At the EAM (force field) level, the (101) surface of CoTa2 (space group I4/mcm) (slab thickness = 5.8 Å) shows a γ_surf of 2.3 J/m2.
According to r²SCAN+D3(BJ), the (010) surface of Ga3NPAs (space group Cm) (slab thickness = 3.7 Å) has an electron affinity χ of 3.5 eV.
According to PBE+D3(BJ), ZrTiSe4 (space group P2/m) has an electronic density of states near the Fermi level (within about 0.2 eV) of 0.217 states/eV per atom.
At the SCAN level, the (110) surface of cassiterite (tin(IV) oxide) (slab thickness = 6.7 Å) (remark: doubtful: it includes the strain energy of another functional's geometry) shows a γ_surf of 1.3 J/m2.
At the GGA-PBE level, a substitutional iodine dopant in elemental sulfur (space group P3221) (substitution level 1/27) shows an a-axis lattice constant of 5.254 Å, a c-axis length of 4.421 Å, a ⟨d⟩ from the doped site to its 2 NNs of 2.739 Å and a volume change per atom of 3.361 %.
At the CHGNet 0.3.0 (machine-learned potential) level, Ti2BC (space group P21/m) shows a cell volume per atom of 11 Å³ per atom.
At the MACE-MPA-0 (machine-learned potential) level, the (010) surface of CoFeB2 (space group Amm2) (slab thickness = 8.6 Å) shows a γ_surf of 2.6 J/m2.
At the GGA-PBEsol level, a sheet of Ge3H shows a valence band maximum below the vacuum level of 4.5 eV.
According to GGA-PBEsol, the (111) surface of Cu3Au-type AuAg3 (slab thickness = 7.0 Å) has a vacuum work function of 4.8 eV.
According to DFT-LDA, cadmium-site indium in CdBe3O4 (space group Pm) (substitution level 1/4) has a theoretical width of the largest electronic gap close to E_F of 1.292 eV and a theoretical E_gap (HOMO-LUMO) of 0.000 eV.
At the PBEsol+D3(BJ) level, the (100) surface of In2AlSb3 (space group I-4m2) (4.5 Å film) shows a valence band maximum below the vacuum level of 4.8 eV.
At the rSCAN level, Au substituting for Ni in L12 PdNi3 (space group Pm-3m) (16.7% Au) shows an electronic density of states near the Fermi level (within about 0.4 eV) of 1.300 states/eV per atom, a spin polarization around the Fermi energy of -78.05 %, a M_tot per cell of 4.288 μB and a maximum atom-resolved spin moment of 0.889 μB.
According to GGA-PBE, the (110) surface of chalcopyrite CuGaSe2 (space group I-42d) (8.0 Å film) has a valence band maximum below the vacuum level of 5.1 eV.
According to GGA-PBE, Cd3Zn2SSe2Te2 (space group Cm) has a mass density of 5.300 g/cm^3, an avg. NN distance r_NN of 2.568 Å, an a-axis lattice constant of 14.21 Å, a b-axis lattice constant of 4.320 Å, a c-axis length of 10.66 Å and a lattice parameter β (conventional cell) of 119.0 °.
According to DFT-LDA, the (010) surface of GeSnO4 (space group Cmmm) (slab thickness = 10.0 Å) has a theoretical direct band gap of 0.821 eV.
According to MEAM (force field), the (10-10) surface of wurtzite AlN (space group P63mc) (13.6 Å film) has a γ_surf of 1.6 J/m2.
According to DFT-LDA, MnFeNi (space group P3m1) has an electronic density of states near the Fermi level (within about 0.2 eV) of 1.268 states/eV per atom and an average band velocity magnitude at E_F of 2.831 10⁵ m/s.
According to HSE06 hybrid DFT, a freestanding sheet of TiHf2S6 (space group C2/m) (layer count 2) has a valence band maximum below the vacuum level of 6.7 eV.
According to GGA-PBE, Ti2HfSi3C6 (space group P31m) has a theoretical width of the largest electronic gap close to E_F of 1.119 eV and a theoretical E_gap (HOMO-LUMO) of 1.119 eV.
At the revPBE+D3(BJ) level, a sheet of SnSSe (space group P3m1) (2 layers) shows a theoretical direct band gap of 1.296 eV.
At the GGA-PBEsol level, a (10-10)-oriented slab of CV2 (~10 Å thick, outermost V replaced by W) shows a vacuum work function of 4.1 eV.
At the PBEsol+SOC level, the (10-10) surface of wurtzite GaP (space group P63mc) (13.3 Å film) shows a valence band maximum below the vacuum level of 5.2 eV. When GaP (F-43m) is measured, the ionisation energy is 5.86 eV.
According to GGA-PBE, the (11-20) surface of yttrium monoaluminate (space group R-3c) (slab thickness = 10.5 Å) has a valence band maximum below the vacuum level of 6.7 eV.
At the vdW-DF-C09 level, a freestanding sheet of VFeS2Te2 (space group Cm) (layer count 2) shows a magnetic moment of 0.2 μB/atom.